Computed values

At the DFT-PBEsol level, a neutral Ti interstitial in Ti2Se3 (P21/m) (30-atom cell, Se-rich) shows a defect formation enthalpy ΔH_f of 1.7 eV.

At the MACE-MPA-0 (machine-learned potential) level, a neutral yttrium-site vacancy (next to 3 Hf, 12 Ni and 1 Y) in rhombohedral Ni8HfY3 (R3m, rhombohedral) (36-atom host supercell, chemical potentials taken from the elemental phases) shows a defect formation enthalpy ΔH_f of 0.4 eV.

At the DFT-PBEsol level, a neutral selenium-site vacancy (site 3 of 3) in monoclinic ZnY6Se5 (C2/m, monoclinic) (36-atom host supercell, chemical potentials taken from the elemental phases) shows a defect formation enthalpy ΔH_f of 4.2 eV.

According to vdW-DF2, a neutral interstitial oxygen atom in triclinic Na2B2Se7 (P-1, triclinic) (44-atom host supercell, chemical potentials taken from the elemental phases) (remark: doubtful: it includes the strain energy of another functional's geometry) has a defect formation enthalpy ΔH_f of -1.6 eV.

According to WC, a neutral niobium-site vacancy in hexagonal Al3RhNb2 (P63/mmc, hexagonal) (36-atom host supercell, chemical potentials taken from the elemental phases) (remark: doubtful: it includes the strain energy of another functional's geometry) has a defect formation enthalpy ΔH_f of 3.6 eV.

At the SOGGA level, a neutral As vacancy (site 2 of 2) in Y6As3TeS2 (C2/m) (36-atom cell, from the pure elements) (remark: doubtful: it includes the strain energy of another functional's geometry) shows a defect formation enthalpy ΔH_f of 3.7 eV.

According to GAM, a neutral arsenic-on-phosphorus antisite (site 3 of 4) in monoclinic Ga5InP4As2 (Cm, monoclinic) (36-atom host supercell, chemical potentials taken from the elemental phases) (remark: doubtful: it includes the strain energy of another functional's geometry) has a defect formation enthalpy ΔH_f of 0.3 eV.

According to PET-MAD-S 1.6 (machine-learned potential), a neutral gallium-site vacancy (14-fold site) in trigonal Al2Ga3Y (P-3m1, trigonal) (36-atom host supercell, chemical potentials taken from the elemental phases) has a defect formation enthalpy ΔH_f of 0.1 eV.

At the DFT (LDA) level, a neutral In vacancy in ScPd5In2 (I4/mmm) (32-atom cell, from the pure elements) (remark: doubtful: it includes the strain energy of another functional's geometry) shows a defect formation enthalpy ΔH_f of 1.9 eV.

At the DFT-HSE06 level, a neutral O vacancy in Rb2AsOF5 (I4mm) (36-atom cell, from the pure elements) (remark: doubtful: it includes the strain energy of another functional's geometry) shows a defect formation enthalpy ΔH_f of 1.7 eV.

At the r2SCAN-L level, a neutral Zn vacancy (site 1 of 5) in Mg2CdZn5O8 (P3m1) (64-atom cell, from the pure elements) (remark: doubtful: it includes the strain energy of another functional's geometry) shows a defect formation enthalpy ΔH_f of 5.8 eV.

At the DFT-PBEsol level, a neutral potassium-site vacancy in perovskite potassium nickel trifluoride (40-atom host supercell, chemical potentials taken from the elemental phases) (remark: doubtful: two programs disagree under PBEsol) shows a defect formation enthalpy ΔH_f of 4.2 eV.

At the DFT (LDA) level, a neutral aluminum-on-phosphorus antisite (next to 1 Al and 3 In) in monoclinic Al5In2P3Sb4 (Cm, monoclinic) (42-atom host supercell, chemical potentials taken from the elemental phases) (remark: doubtful: it includes the strain energy of another functional's geometry) shows a defect formation enthalpy ΔH_f of 2.3 eV.

At the DFT-HSE06 level, a neutral palladium-site vacancy in rhombohedral SnPd6Ba2P (R-3m, rhombohedral) (30-atom host supercell, chemical potentials taken from the elemental phases) (remark: doubtful: it includes the strain energy of another functional's geometry) shows a defect formation enthalpy ΔH_f of 1.3 eV.

According to AM05, a neutral indium-site vacancy (site 2 of 2) in orthorhombic In2S3 (indium(III) sulfide) (Fddd, orthorhombic) (S-rich limit, 40-atom supercell) (remark: doubtful: it includes the strain energy of another functional's geometry) has a defect formation enthalpy ΔH_f of 3.1 eV.

According to r2SCAN+SOC, a neutral silver-site vacancy in tetragonal AgAu9Mg2 (P4/mmm, tetragonal) (48-atom host supercell, chemical potentials taken from the elemental phases) (remark: doubtful: it includes the strain energy of another functional's geometry) has a defect formation enthalpy ΔH_f of 0.6 eV.

At the MS-B86bl level, a neutral palladium-on-hafnium antisite in tetragonal AuPd2Hf (P4/mmm, tetragonal) (32-atom host supercell, chemical potentials taken from the elemental phases) (remark: doubtful: it includes the strain energy of another functional's geometry) shows a defect formation enthalpy ΔH_f of 2.0 eV.

According to DFT-r2SCAN, a neutral interstitial hydrogen atom in cubic AgFr2SbCl6 (Fm-3m, cubic) (30-atom host supercell, chemical potentials taken from the elemental phases) has a defect formation enthalpy ΔH_f of 2.4 eV.

At the PET-OMat-S (machine-learned potential) level, a neutral phosphorus interstitial in monoclinic AlIn5P6 (C2, monoclinic) (36-atom host supercell, chemical potentials taken from the elemental phases) shows a defect formation enthalpy ΔH_f of 2.7 eV.

At the DFT-PBEsol level, a neutral aluminum-on-iron antisite in orthorhombic Al3Fe2Ca (Cmcm, orthorhombic) (24-atom host supercell, chemical potentials taken from the elemental phases) shows a defect formation enthalpy ΔH_f of 0.2 eV.

According to DFT-r2SCAN, a neutral strontium-site vacancy in trigonal InSrP (P3m1, trigonal) (27-atom host supercell, chemical potentials taken from the elemental phases) (remark: doubtful) has a defect formation enthalpy ΔH_f of 3.5 eV.

At the SOGGA level, a neutral fluorine interstitial in rhombohedral NbZnF6 (R-3, rhombohedral) (32-atom host supercell, chemical potentials taken from the elemental phases) (remark: doubtful: it includes the strain energy of another functional's geometry) shows a defect formation enthalpy ΔH_f of -3.8 eV.

According to DFT-PBEsol, a neutral hafnium-site vacancy in rhombohedral CrTi3HfC5 (R3m, rhombohedral) (40-atom host supercell, chemical potentials taken from the elemental phases) has a defect formation enthalpy ΔH_f of 8.5 eV.

According to DFT-PBEsol, a neutral Ga vacancy in Ba2PtGa (R3m) (28-atom cell, from the pure elements) has a defect formation enthalpy ΔH_f of 1.2 eV.